Calculated properties

compound & symmetry & functional & theoretical band gap [eV] \\
\hline
Ga4Ca3O9 & Cmm2 & HSE06 & 4.43 \\